Computed values

r2SCAN+rVV10 shifted to the HSE06 gap predicts that C18H11BrCl2N2O [P-1] has a 589 nm refractive index along an indicatrix axis inclined at 54° to b of 1.76, a RI at 589 nm (9° from the c axis) of 1.93 and a RI at 589 nm (vibration direction 28° from a) of 2.20.